Crystal  Symmetry  Functional  E_form [eV/atom]
RhBa₃  P3̄1m, #162  r2SCAN+rVV10  -0.18